{"compound": "tetragonal Be2Cd2STe3", "space_group": "P-4m2", "system": "on the lattice of Be2Zn2STe3", "method": "SCAN", "calculated band gap [eV]": 1.30}
{"compound": "Sc2AuCuGe2", "space_group": "P3m1", "method": "PET-OMAD-S (machine-learned potential)", "remark": "without LO-TO splitting", "highest optical phonon frequency at Γ [cm^-1]": 267}